Ag1 As1 Ga2 Se2 [I-4m2, no. 119], (100)-oriented surface, 6.0 Å slab by MACE-MPA-0 (machine-learned potential) => surface energy 0.40 J/m²
Al3 Ge2 Mg3 Pd1 [P-62m, no. 189] by PBEsol => B0 81 GPa
N1 V2 Zn1 [R-3m, no. 166], (11-20)-oriented surface, 5.7 Å slab by PET-OMat-S (machine-learned potential) => surface energy 2.10 J/m²
Co2 Ga1 Y2 [C2/m, no. 12], substitutional Pb impurity at the Ga site, 1 out of 6 by BEEF-vdW => D(E) averaged from about 0.4 eV below to about 0.4 eV above EF 0.940 states/eV per atom, spin polarization near the Fermi level -20.00 %, maximum atom-resolved spin moment 0.799 μB